Calculated properties

a single H adatom on monolayer h-BN
functional: HSE06+D3(BJ)//r2SCAN+rVV10
remark: not checked against measurements
adsorption energy relative to the free atom (negative = bound): -0.026 eV

single Co adatom on Mg-substituted Cu(111) (Mg in 1/4 of the top layer)
functional: r2SCAN+rVV10
remark: this method missed its lab check on metal adatoms; the added element's arrangement is assumed
adsorption energy relative to the free atom (negative = bound): -3.374 eV